DFT results

the (010) CuK2P surface (Cmcm) was studied in HSE06, as a correction to r²SCAN+rVV10 (remark: about 0.3 eV more on a face of like energy), where its IP_HSE06 equals 3.07 eV and its electron affinity χ calculated with HSE06 equals 1.19 eV.
V_O⁰ in Ru2Tl2O7 pyrochlore was studied in r2SCAN, where its change in net magnetic moment per vacancy equals 0.00 Bohr magnetons.
the (01-12) Ag14Pd3Ca2 surface (R-3m) was studied in r2SCAN, where its γ_surf equals 0.99 J/m^2.
Within r2SCAN, TiMg4Ge3O12 (R-3) is found to have a magnetization M of 0.00 Bohr magnetons per atom.
NaLa3SiS3 (I4132) was studied in r2SCAN, where its ΔH_f equals -1.87 eV atom⁻¹.
Within r2SCAN, L12 AgPd3 is found to have a volume per atom of 15.4 Å³ per atom.
the (100) Hf7N8 surface (Fm-3m) was studied in r2SCAN, where its r2SCAN E_ads(H2, molecular) equals -0.15 eV.
Within r2SCAN, Ga6Au4Ni5 (I4/mmm) is found to have a ρ of 12.17 g/cm3, a decomposition energy ΔE_d (compound minus competing phases) of 62 meV per atom, an E_coh per atom of 3.84 eV atom⁻¹ and a DOS at E_F of 0.36 per eV per atom.